DFT results

Compound  Space group  Case  Method  Electronic density of states near the Fermi level (within about 0.4 eV) [states/eV per atom]
HfAgZn14  Amm2  neutral Zn vacancy (next to 14 Zn), 32-atom cell  r²SCAN  0.283